First-principles data

| compound | symmetry | system | functional | remark | formation energy E_f [eV] |
|---|---|---|---|---|---|
| K4ZnAs2 | R-3m | neutral As-on-Zn antisite, 28-atom cell, from the pure elements | PET-OMat-S+D3(BJ) (machine-learned potential) | - | 0.62 |
| A15 Nb3Ga | Pm-3n | neutral H interstitial, 32-atom host supercell, Nb-rich regime | DFT-PBEsol | - | -0.41 |
| KBa3Ru2O9 | P63/mmc | neutral vacancy on the Ru sublattice, 30-site supercell, all Δμ = 0 relative to the elemental phases | DFT (LDA) | doubtful: it includes the strain energy of another functional's geometry | 8.25 |
| alpha-Bi2SeO5 | - | neutral vacancy on the O sublattice (site 1 of 6), 32-site supercell, all Δμ = 0 relative to the elemental phases | DFT-r2SCAN | doubtful: it includes the strain energy of another functional's geometry | 2.51 |
| CsCaH3 (cesium calcium hydride) | R-3m | neutral vacancy on the H sublattice, biaxial ε_∥ = -1%, (111) plane in the ordered lattice's basis, cell size 45 atoms, μ_i at pure-element values | DFT-r2SCAN | - | 1.37 |
| Sn2Si5Ge7 | Imm2 | neutral H interstitial, 28-site supercell, all Δμ = 0 relative to the elemental phases | PET-MAD-S 1.6 (machine-learned potential) | - | 1.53 |
| ordered Cd0.5Zn0.5S | P-4m2 | neutral Cd on the S site, 32-site supercell, all Δμ = 0 relative to the elemental phases | WC | doubtful: it includes the strain energy of another functional's geometry | 4.29 |
| ordered Hf0.25Zr0.75 | P-6m2 | neutral vacancy on the Zr sublattice (next to 12 Zr), 36-atom host supercell, Zr-rich regime | LAK | doubtful: it includes the strain energy of another functional's geometry | 1.82 |
| ordered Ge0.5Si2.5N4 | Pm | neutral vacancy on the N sublattice (site 2 of 8), 28-site supercell, all Δμ = 0 relative to the elemental phases | DFT-r2SCAN | - | 5.73 |
| P (phosphorus) | Cmce | neutral P self-interstitial, 48-site supercell, all Δμ = 0 relative to the elemental phases | CHGNet 0.3.0 (machine-learned potential) | doubtful: it includes the strain energy of another functional's geometry | 0.90 |
| GeSSe | P3m1 | neutral S on the Se site (site 1 of 2), 24-site supercell, all Δμ = 0 relative to the elemental phases | DFT (LDA) | doubtful: it includes the strain energy of another functional's geometry | -0.33 |
| KLaTi2O6 | Cm | neutral vacancy on the Ti sublattice (site 1 of 2), 30-site supercell, all Δμ = 0 relative to the elemental phases | DFT-PBE | - | 14.23 |
| Hg2SSe | P3m1 | neutral Hg vacancy (next to 1 S and 3 Se), 36-atom cell, from the pure elements | SevenNet-l3i5 (machine-learned potential) | - | 1.21 |
| CuAu-ordered GaP0.5As0.5 | - | neutral vacancy on the P sublattice, 32-site supercell, all Δμ = 0 relative to the elemental phases | DFT-PBEsol | doubtful: it includes the strain energy of another functional's geometry | 3.17 |
| GaBP2 | P3m1 | neutral B on the Ga site, 36-site supercell, all Δμ = 0 relative to the elemental phases | PET-OMat-S (machine-learned potential) | - | -0.32 |
| GeSi2N4 | Cc | neutral Si vacancy (site 2 of 2), 28-atom cell, from the pure elements | DFT-PBEsol | - | 10.45 |
| ZrSiC2 | R3m | neutral O interstitial, 28-site supercell, all Δμ = 0 relative to the elemental phases | DFT (LDA) | doubtful: it includes the strain energy of another functional's geometry | -3.17 |
| Ga2AlP3 | I-4m2 | neutral Ga on the Al site, 30-site supercell, all Δμ = 0 relative to the elemental phases | SevenNet-0 (machine-learned potential) | - | 0.46 |
| ordered InSe0.5S0.5 | P-6m2 | neutral S self-interstitial, 32-site supercell, all Δμ = 0 relative to the elemental phases | DFT (LDA) | doubtful: it includes the strain energy of another functional's geometry | 1.10 |
| ordered BiSbS1.5Se1.5 | Cm | neutral Sb on the S site (site 2 of 3), 30-site supercell, all Δμ = 0 relative to the elemental phases | PBE+D3(BJ) | - | 1.08 |
| TaMoS2Se2 | P3m1 | neutral Se on the Mo site, 24-site supercell, all Δμ = 0 relative to the elemental phases | PET-MAD-S 1.6 (machine-learned potential) | doubtful: it includes the strain energy of another functional's geometry | 5.56 |
| ScFeGe | P31m | neutral vacancy on the Ge sublattice (next to 3 Fe and 6 Sc), 27-site supercell, all Δμ = 0 relative to the elemental phases | DFT-PBEsol | doubtful: it includes the strain energy of another functional's geometry | 3.45 |
| AlB3N4 | Pm | neutral H interstitial, 32-site supercell, all Δμ = 0 relative to the elemental phases | MACE-MPA-0 (machine-learned potential) | doubtful: it includes the strain energy of another functional's geometry | 1.01 |
| ordered SnBr0.5I1.5 | P3m1 | neutral I on the Br site, 24-site supercell, all Δμ = 0 relative to the elemental phases | PBE+D3(BJ) | - | 0.27 |